Computed values

Ba2Ca2As2O (space group #139), Ge_As, 1 in 10 / optB88-vdW (remark: doubtful: the moment doesn't fit the electron count, so bands are partly filled on this k-mesh) / calculated widest gap near the Fermi level 0.272 eV / calculated gap between filled and empty levels 0.000 eV